| Crystal | Case | Functional | Remark | Result |
|---|---|---|---|---|
| bond-breaking step that turns adsorbed CH3CH into adsorbed CH2CH plus hydrogen adatom on Al/Ru-terminated RuAl(110) | - | harmonic transition-state theory on RPBE//rev-vdW-DF2 | - | decadic logarithm of the forward rate coefficient in s⁻¹ at 200 °C 12.3; decadic logarithm of the forward rate coefficient in s⁻¹ at 300 °C 12.5; decadic logarithm of the forward rate coefficient in s⁻¹ at 400 °C 12.6; base-10 logarithm of the per-site reverse rate constant in s⁻¹ at 300 °C and unit coverages 8.8 |
| scission of a ring bond in cyclo[CCCH2CHCCCHCH]*, yielding CCH2CHCCCHCHC*, on Ir(100) | - | harmonic transition-state theory on optB88-vdW//rev-vdW-DF2 | the same calculation in rev-vdW-DF2 missed its lab check on barriers | decadic logarithm of the forward rate coefficient in s⁻¹ at 200 °C 1.7; decadic logarithm of the forward rate coefficient in s⁻¹ at 300 °C 3.8; decadic logarithm of the forward rate coefficient in s⁻¹ at 400 °C 5.3; log10 kb(300 °C) in s⁻¹, backward reaction -3.9 |
| the reaction N2H4* → NH2NH* + H* on Rh(111) precovered with 1.9 (EtCp) per nm² | 1.57 nm² cell | harmonic transition-state theory on optB88-vdW//rev-vdW-DF2 | the same calculation in rev-vdW-DF2 missed its lab check on clean surfaces' barriers | decadic logarithm of the forward rate coefficient in s⁻¹ at 200 °C 4.7; decadic logarithm of the forward rate coefficient in s⁻¹ at 300 °C 6.0; decadic logarithm of the forward rate coefficient in s⁻¹ at 400 °C 6.9; base-10 logarithm of the per-site reverse rate constant in s⁻¹ at 300 °C and unit coverages 4.6 |
| reaction Ru(C2H5)Cp(CO)2* + O* → Ru(C2H5)Cp(CO)* + CO2* on Ru(0001) precovered with 5.0 O per nm² | 1.59 nm² cell | harmonic transition-state theory on r²SCAN+rVV10//rev-vdW-DF2 | the same calculation in rev-vdW-DF2 missed its lab check on clean surfaces' barriers; the barrier may be too low, as DFT didn't follow the whole path; DFT didn't follow the whole path; may be too fast, as any rise to the separated fragments isn't counted | log10 of the forward rate constant in s⁻¹ at 200 °C, per site at unit coverages -4.0; log10 of the forward rate constant in s⁻¹ at 300 °C, per site at unit coverages -1.2; log10 of the forward rate constant in s⁻¹ at 400 °C, per site at unit coverages 0.8 |